With HSE06@PBE, we obtain for Y2O3 (0001) (space group R-3c, no. 167) (t_film = 15.2 Å) an EA of 0.97 eV. In the lab, Y2O3 (Ia-3) shows an electron affinity of 1.84 eV.

Calculations on the (010) surface of Zr4CN3 (space group C2/m) (8.1 Å film) with PBEsol yield a work function of 2.86 eV.